Computed values

Calculations on Au2AgGa [I4/mmm] with r2SCAN-L yield a ΔHf of 0.0 eV atom⁻¹. With optB88-vdW, we obtain for Cs2MgGeCl6 [Fm-3m, cubic] (on the lattice of Cs2CdGeCl6) a calculated energy band gap of 3.2 eV. Calculations on CdAs2PbO6 [R3, rhombohedral] with DFT-PBEsol yield a second-order elastic constant C33 of 39.79 GPa, a second-order elastic constant C44 of 8.16 GPa, a νH of 0.315, a longitudinal sound velocity vl (polycrystalline) of 2.997 km s⁻¹, a shear sound speed (polycrystalline) of 1.559 km s⁻¹ and a Debye temperature from elastic wave velocities of 204.4 K. Calculations on Ta2NbAsP2 [Amm2, orthorhombic] (-1% uniaxial strain along [001]) with rev-vdW-DF2 yield a calculated energy band gap of 0.0 eV.